Simulation summary

| Crystal | Space group | Case | Theory | Remark | Result | experiment |
|---|---|---|---|---|---|---|
| Rh3Co | Pm-3m | - | DFT-PBEsol | - | volume per atom 12.9 Å³ per atom | - |
| HfTaS3Se | Cm | - | r²SCAN+D3(BJ) | - | volume per atom 21.4 Å³ per atom | - |
| Sr2S3 | P-1 | - | DFT-HSE06 | - | calculated band gap 2.51 eV | - |
| BiF3 | P63/mmc | at 10 GPa | DFT-r2SCAN | - | onset energy of strong light absorption (abs. coeff. 10/μm) 6.158 eV; reflectivity R(λ = 589 nm) 10.14 %; n(589 nm) 1.935; 589 nm extinction coefficient 0.000; 193 nm extinction coefficient 0.783 | BiF3 (phase not stated) at ambient pressure: refractive index 1.74 (at 589 nm) |
| CaPd6Bi | Cmmm | ordered, space group Cmmm | DFT-r2SCAN | - | ΔEf -0.41 eV per atom | - |
| LaSnO2Br | I4mm | - | DFT-PBEsol | - | bulk modulus B0 39 GPa | - |
| MgCd2SSe2 | Cm | - | SCAN | - | hole effective mass (harmonic mean over directions) 0.403 m0 | - |
| W4Ta3Mo9 | Pm-3m | +1.6% biaxial strain in the (110) plane | EAM (force field) | - | strain-induced change in total energy 10.87 meV per atom; half-trace of the in-plane stress tensor (compression negative) 6.569 GPa | - |
| GdCo2Ge2 | I4/mmm | - | TM | - | mean density of states in a window of roughly ±0.4 eV centred on EF 0.625 states/eV per atom; maximum site-projected spin moment 6.820 Bohr magnetons | - |
| C5H6N2S5 | P-1 | - | r²SCAN+D3(BJ)-ATM | doubtful | ε(0) 5.4 | - |
| AgAlFBr3 | P1 | - | PET-MAD-S 1.6 (machine-learned potential) | - | lowest zone-center optical phonon frequency (negative if imaginary) 33.58 cm⁻¹ | - |
| BeCd3Te3S | R3m | - | DFT-PBEsol | without LO-TO splitting | maximum zone-center phonon frequency (no LO-TO splitting) 468 cm⁻¹ | - |
| Sn2Se3 | R-3m | - | rVV10 | - | volume per atom 28.0 Å³ per atom | - |
| tin disulfide | P-6m2 | - | r²SCAN+D3(BJ) | - | volume per atom 23.5 Å³ per atom | - |
| MoRhNi2 | P4/mmm | - | DFT (LDA) | - | magnetization M 0.00 μB/atom | - |
| RuNiCu5Al | Pmm2 | - | LAK | - | mean density of states in a window of roughly ±0.2 eV centred on EF 0.716 states/eV per atom | - |